Simulation summary

Formula & Space group & Method & Result \\
\hline
Mn3Pd2Au3 & No. 189 & r2SCAN & magnitude of the Pd quadrupole coupling constant 21.4 MHz; Pd NQR frequency ν_NQR (highest line) 5.80 MHz \\
CaHf2TeO8 & No. 65 & r2SCAN & magnitude of the Hf quadrupole coupling constant 1433 MHz; Hf NQR frequency ν_NQR (highest line) 305 MHz; principal component of the electric field gradient at the tellurium site 6.47 ×10²¹ V/m²; asymmetry parameter η of the Te EFG tensor 0.46 \\
Ba2SrGa2O6 & No. 139 & r2SCAN & magnitude of the Sr quadrupole coupling constant 51.8 MHz; Sr NQR frequency ν_NQR (highest line) 8.63 MHz; principal component of the electric field gradient at the gallium site 0.59 ×10²¹ V/m²; asymmetry parameter η of the Ga EFG tensor 0.00; magnitude of the Ga quadrupole coupling constant 2.45 MHz; Ga NQR frequency ν_NQR (highest line) 1.22 MHz \\
Sr2LaNi4Ga2 & No. 12 & r2SCAN & magnitude of the La quadrupole coupling constant 83.5 MHz; La NQR frequency ν_NQR (highest line) 17.6 MHz; principal component of the electric field gradient at the gallium site 9.92 ×10²¹ V/m²; asymmetry parameter η of the Ga EFG tensor 0.35; magnitude of the Ga quadrupole coupling constant 41.0 MHz; Ga NQR frequency ν_NQR (highest line) 20.9 MHz \\
C16H9CrMnO7 & No. 2 & r²SCAN+rVV10 & magnitude of the Mn quadrupole coupling constant 27.8 MHz; Mn NQR frequency ν_NQR (highest line) 8.31 MHz \\
C7H8KNO3 & No. 14 & r²SCAN+rVV10 & magnitude of the N quadrupole coupling constant 3.89 MHz; N NQR frequency ν_NQR (highest line) 3.22 MHz \\
CaCoP4O12 & No. 15 & r²SCAN+U & magnitude of the Co quadrupole coupling constant 93.1 MHz; Co NQR frequency ν_NQR (highest line) 18.9 MHz \\
(C4H4N2)(C6H2O2F4) & No. 2 & r²SCAN+rVV10 & magnitude of the N quadrupole coupling constant 4.53 MHz; N NQR frequency ν_NQR (highest line) 3.92 MHz \\